Calculated properties

## w-AlN, Si on the N site, charge +1, spin 1, about Cs symmetry, nucleus: N with 4 Al at 1.87 to 1.91 Å, 3.14 Å from the atom with the most spin, mean of 2 alike
r2SCAN on HSE06 geometries results
remark: in a test radical the isotropic part was over 25% off the all-electron value
isotropic hyperfine parameter A_iso of ¹⁴N: 7.32 MHz
¹⁴N anisotropic hyperfine constant b (A∥ = a + 2b): 2.14 MHz

## β-Si3N4 (P63/m), interstitial O, neutral, 1e20 defects/cm³
PBEsol (partly with r2SCAN force constants) + T-matrix and Boltzmann transport results
remark: the same calculation in r2SCAN missed its lab check; this method makes the pure crystal's conductivity far too high
mode-averaged phonon-defect scattering rate at ν = 2 THz: 0.24 ns⁻¹
mode-averaged phonon-defect scattering rate at ν = 3 THz: 2.7 ns⁻¹
mode-averaged phonon-defect scattering rate at ν = 4 THz: 4.8 ns⁻¹
mode-averaged phonon-defect scattering rate at ν = 6 THz: 63 ns⁻¹
mode-averaged phonon-defect scattering rate at ν = 8 THz: 84 ns⁻¹
mode-averaged phonon-defect scattering rate at ν = 12 THz: 72 ns⁻¹

## tetragonal GeO2, Mn on the Ge site, ground-state structure at each charge state q
hybrid DFT (HSE06) results
remark: not checked against measurements
(0/-1) thermodynamic transition level above the valence band edge: 2.50 eV
shift per unit pressure of the (0/-1) defect level measured from the valence band edge, ET − EV: 39 meV/GPa
rate of change with pressure of EC − ET for the (0/-1) level: 14 meV/GPa

## electron-induced heterolysis Ta(OH)2 → Ta(OH)⁺ + OH⁻ in the gas phase
ωB97M-V//ωB97X-D3(BJ) results
remark: not checked against measurements; a ground state's spin is unsure
thermodynamic threshold energy at 0 K: 11.11 eV